* Cd6Se5Te (Cm): bond-order (force field) softest optical mode frequency at q = 0 (negative if unstable) 47.72 1/cm
* Pb2SSe (P4/nmm, No. 129): DFT (LDA) cell volume per atom 26.4 Å^3/atom